Ag2CoSnS4 in I-4, +1% biaxial strain in the (001) plane | HSE | net magnetic moment: 0.00 μB per atom
Fe2AgGa3 in P4/mmm, on the lattice of Fe2AgAl3 | HSE03 | net magnetic moment: 0.75 μB per atom
MnCa₂SbO₆ in C2/m, monoclinic, +3.6% shear strain between [001] and [010] | DFT-LDA (remark: not the ground state) | net magnetic moment: 0.40 μB per atom
RhPbF₆ in R3̄m, rhombohedral | BEEF-vdW | net magnetic moment: 0.12 μB per atom
Mg3HfTi2Ag6 in Cmmm | HSE | net magnetic moment: 0.27 μB per atom
Ru₂Co₃Mo₃ in Pmm2, orthorhombic | MN15-L | net magnetic moment: 0.77 μB per atom
Cu₄As₆N₁₂O in I4̄3m, cubic, at 6 GPa | r²SCAN | net magnetic moment: 0.17 μB per atom
ReLi₂Cl₆ in P3̄1m, trigonal, on the lattice of Li2ReBr6 | HSE | net magnetic moment: 0.33 μB per atom
ZnRu₂Mn in R3̄m, rhombohedral | SOGGA11 | net magnetic moment: 0.00 μB per atom
Sn₇Gd₃ in Cmmm, orthorhombic | HSEsol | net magnetic moment: 2.13 μB per atom
Ca2CoNi3 in C2/m, on the lattice of Ca2CoPt3 | DFT-LDA | net magnetic moment: 0.00 μB per atom
CuF2 in Cmce, on the lattice of AuF2 | rVV10 | net magnetic moment: 0.19 μB per atom